Calculated properties

formula & symmetry & functional & remark & formation energy from the elements [eV per atom] \\
\hline
O₄PbZn₃ & P-4m2 & BLYP & - & -1.3 \\
Ti5Ru3 & P4/mmm & AM05 & - & -0.6 \\
Mg3Cu2 & P-3m1 & mBEEF & - & -0.1 \\
CuMo₅ & P4/mmm & HSE06 & doubtful: it includes the strain energy of another functional's geometry & 0.2 \\
AuSbSr₂ & Amm2 & LDA & - & -0.9 \\
SeTe₇V₄ & P3m1 & HSE06+D3(BJ) & - & -0.6 \\
CdGeRb₂Se₄ & I-42m & PBEsol & - & -0.8 \\
B₃CY₂ & Imm2 & r2SCAN+SOC & doubtful: it includes the strain energy of another functional's geometry & -0.5 \\
Mg2Sc2Ni & I4/mmm & LDA & - & -0.2 \\
Ni3InAl2 & P4/mmm & SCAN+rVV10 & - & -0.6 \\
N₅Ru₂Ta₂V & P-6m2 & HSE06 & doubtful: it includes the strain energy of another functional's geometry & -0.3 \\
GaMg₆Sn & P4/mmm & rMS-RPBEl & - & -0.1 \\
AlAs₄BGa₂ & P-42m & HSE06 & - & -0.3 \\
MoPt & Pmma & r²SCAN & - & -0.3 \\
YPd3Ga4 & P4/mmm & PBEsol & - & -0.6 \\
Hf2SnTe3H6 & Cm & PBEsol & - & -0.2 \\
MgZn4Te2Se3 & P1 & PET-OMat-S (machine-learned potential) & - & -0.7 \\
TaIrPdNi & I-4m2 & HSE06 & - & -0.5 \\
GaTi₃ & Pmmn & PET-OMAD-S (machine-learned potential) & - & -0.3 \\
GaGe & Cmc21 & PBEsol & - & 0.1 \\
AuKS & Cmcm & vdW-DF3-opt2 & - & -0.8 \\
AlInMgTe₄ & I-4 & SCAN & doubtful: it includes the strain energy of another functional's geometry & -0.6 \\
NaLi2Ag3C6 & R32 & LDA & - & 0.5 \\
HfSe₆SnZr & P312 & LDA & doubtful: it includes the strain energy of another functional's geometry & -0.9 \\